Calculated properties

Crystal	Method	Remark	Result
4H-SiC, doped with 10^20.25 cm⁻³ Al, grown at 2200 °C with anion share 1 and 10^−3 bar of hydrogen, annealed at 1250 °C	HSE06 defect energies in mass action	hydrogen from H2 or its compound with the anion, whichever gives it the lower chemical potential	log10 of the free hole concentration p in cm⁻³ 19.29; dopant chemical potential relative to saturation -0.0486 eV
SnS, doped with 10^18 cm⁻³ Na, grown at 400 °C with anion share 1	r2SCAN	-	log10 of the free hole concentration p in cm⁻³ 19.79; solid solubility as log10(atoms/cm³) 20.31; dopant chemical potential relative to saturation -0.430 eV